Calculated properties

crystal & case & method & r(La-N) [Å] \\
\hline
gaseous La(NH2)⁻ & doublet, anion of: amidolanthanum & ωB97X-D3(BJ) & 2.307 \\